* Rh₂SbY₂ in Immm: LDA density of states within about 0.2 eV of the Fermi level 0.468 states/eV per atom
* CoNi₄Pd in Cmmm: PBEsol density of states within about 0.2 eV of the Fermi level 1.370 states/eV per atom, spin polarisation near the Fermi level -79.18 %, shear modulus (Hill average) 105.0 GPa, Young's modulus (Hill average) 272.3 GPa, largest spin moment on one atom 1.849 μB, Poisson's ratio (Hill average) 0.297